Simulation summary

We ran r²SCAN on HfZr2MoC4 in Cm and found that its mean distance from C to its 6 nearest neighbours is 2.344 Å.